First-principles data

Formula & Space group & System & Theory & Remark & Threshold defect concentration (10% decrease in lattice thermal conductivity κ$_{lat}$, 300 K) [cm⁻³] & Threshold defect concentration (50% decrease in lattice thermal conductivity κ$_{lat}$, 300 K) [cm⁻³] \\
\hline
4H-SiC & P63mc & Hf on C's site, 4H polytype, hexagonal (h) C site, neutral, Hf relaxed off the site, like an interstitial beside a vacancy, averaged over directions & HSE06 (partly with r2SCAN force constants) + T-matrix and Boltzmann transport & the same calculation in r2SCAN missed its lab check; from a small supercell, whose images affect the defect strongly & 9.4e+17 & 1.6e+19 \\